MS-B86bl gives the (100) surface plane of Rh-Pt-In compound Rh2PtIn (space group I4/mmm) (slab thickness = 6.0 Å) (remark: doubtful: it includes the strain energy of another functional's geometry) a specific surface energy of 1.73 J m⁻².

PBEsol gives the (0001) surface plane of Ba-Mg compound BaMg3 (space group P6_3/mmc) (slab thickness = 8.0 Å) (remark: doubtful: the cell, or its vacuum, may be too small for this result) a specific surface energy of 0.52 J m⁻².

r2SCAN predicts that the (111) surface plane of cubic SnCa2 (space group Fm-3m) (slab thickness = 8.6 Å) has a specific surface energy of 0.49 J m⁻².

PBEsol+D3(BJ) predicts that the (10-10) surface plane of LiCl (lithium chloride) (space group P6_3/mmc) (slab thickness = 12.3 Å) (remark: doubtful: it includes the strain energy of another functional's geometry) has a specific surface energy of 0.52 J m⁻².

SevenNet-0 (machine-learned potential) predicts that the (11-20) surface plane of MgLa2NbO6 (magnesium lanthanum niobium oxide) (space group R-3) (slab thickness = 11.4 Å) has a specific surface energy of 0.72 J m⁻².

r2SCAN gives the (100) surface plane of Li5CuO4 (lithium copper oxide) (space group C2/m) (slab thickness = 6.7 Å) a specific surface energy of 1.62 J m⁻².

r2SCAN predicts that the (110) surface plane of Ti-V-Ir compound TiV2Ir (space group Ama2) (slab thickness = 7.8 Å) has a specific surface energy of 3.06 J m⁻².

TM gives the (100) surface plane of CaTl2I4 (calcium thallium iodide) (space group C2/m) (slab thickness = 6.5 Å) (remark: doubtful: it includes the strain energy of another functional's geometry) a specific surface energy of 0.11 J m⁻².

r2SCAN predicts that the (10-10) surface plane of AgCrTe2 (silver chromium telluride) (space group R-3m) (slab thickness = 4.5 Å) has a specific surface energy of 0.48 J m⁻².

r2SCAN gives the (11-20) surface plane of InBP2 (space group P3m1) (slab thickness = 5.4 Å) a specific surface energy of 0.20 J m⁻².

PBEsol+D3(BJ) predicts that the (101) surface of Au5Ag4Ge (space group P4/mmm) (5.7 Å film) (remark: doubtful: it includes the strain energy of another functional's geometry) has a specific surface energy of 1.78 J m⁻².

HISS gives the (110) surface of MoPt2Cu (space group P4/mmm) (3.9 Å film) (remark: doubtful: it includes the strain energy of another functional's geometry) a specific surface energy of 2.40 J m⁻².

HSE12s predicts that the (110) surface plane of Ag2GeS2Se (space group Cmc2_1) (slab thickness = 12.0 Å) (remark: doubtful: it includes the strain energy of another functional's geometry) has a specific surface energy of 0.26 J m⁻².

PBEsol gives the (110) surface plane of Co-Ni-Cu compound CoNi5Cu4 (space group P4/mmm) (slab thickness = 5.2 Å) a specific surface energy of 2.41 J m⁻².

PET-OMAD-S (machine-learned potential) predicts that the (11-20) surface plane of Sr-Ca-Zn-Sn compound SrCaZn2Sn2 (space group P3m1) (slab thickness = 4.7 Å) has a specific surface energy of 0.82 J m⁻².

HSEsol gives the (100) surface plane of Ca2MoO5 (calcium molybdenum oxide) (space group C2) (slab thickness = 8.6 Å) (remark: doubtful: it includes the strain energy of another functional's geometry) a specific surface energy of 1.06 J m⁻².

MACE-MPA-0 (machine-learned potential) predicts that the (100) surface of Gd2CuO4 (space group I4/mmm) (5.8 Å film) has a specific surface energy of 1.17 J m⁻².

r2SCAN gives the (010) surface of Pd3Ge (space group Pnma) (7.8 Å film) a specific surface energy of 1.63 J m⁻².

PBEsol gives the (11-20) surface plane of Hf-Pd-Ni-Al compound HfPdNiAl (space group P-6m2) (slab thickness = 8.3 Å) a specific surface energy of 2.08 J m⁻².

r2SCAN gives the (100) surface plane of YCo2Si2 (yttrium cobalt silicide) (space group I4/mmm) (slab thickness = 7.7 Å) a specific surface energy of 2.33 J m⁻².

HISS gives the (10-10) surface plane of Ca3ZnAl3Ge2 (calcium zinc aluminum germanide) (space group P-62m) (slab thickness = 18.1 Å) (remark: doubtful: it includes the strain energy of another functional's geometry) a specific surface energy of 0.93 J m⁻².

r2SCAN gives the (110) surface plane of BaVS3 (barium vanadium sulfide) (space group C222_1) (slab thickness = 17.2 Å) a specific surface energy of 0.23 J m⁻².

PBEsol predicts that the (010) surface plane of Ti2Nb3N5 (titanium niobium nitride) (space group C2/m) (slab thickness = 6.5 Å) (remark: doubtful: the cell's symmetry or starting geometry may have kept it from a lower structure) has a specific surface energy of 1.56 J m⁻².

HSE06 gives the (111) surface plane of Te (space group Pm-3m) (slab thickness = 10.9 Å) (remark: doubtful: it includes the strain energy of another functional's geometry) a specific surface energy of 0.19 J m⁻².

vdW-DF3-opt2 predicts that the (010) surface plane of CdHg2S3 (cadmium mercury sulfide) (space group Imm2) (slab thickness = 12.4 Å) (remark: doubtful: it includes the strain energy of another functional's geometry) has a specific surface energy of 0.35 J m⁻².

r2SCAN gives the (001) surface of TaPd3 (space group P21/m) (9.0 Å film) a specific surface energy of 1.97 J m⁻².

PET-OMat-S (machine-learned potential) predicts that the (110) surface plane of Mg-Sc-Cu-Zn compound MgScCuZn (space group F-43m) (slab thickness = 6.8 Å) has a specific surface energy of 1.13 J m⁻².

PBEsol+D3(BJ) predicts that the (001) surface plane of BiBO3 (space group P2_1/c) (slab thickness = 7.9 Å) (remark: doubtful: it includes the strain energy of another functional's geometry) has a specific surface energy of 0.93 J m⁻².

r²SCAN+rVV10 gives the (110) surface plane of Mg-Hf-Ni-Zn compound MgHfNiZn (space group F-43m) (slab thickness = 11.1 Å) a specific surface energy of 1.82 J m⁻².

MACE-MPA-0 (machine-learned potential) predicts that the (101) surface plane of Pd-Au-Al compound PdAuAl4 (space group P4/mmm) (slab thickness = 10.3 Å) has a specific surface energy of 0.94 J m⁻².

LDA gives the (101) surface plane of Zr-Co-Ga compound Zr4CoGa (space group P4/mcc) (slab thickness = 8.3 Å) (remark: doubtful: it includes the strain energy of another functional's geometry) a specific surface energy of 1.92 J m⁻².

r²SCAN+SOC gives the (10-10) surface plane of La-Ir compound LaIr (space group P6_3/mmc) (slab thickness = 11.5 Å) a specific surface energy of 1.00 J m⁻².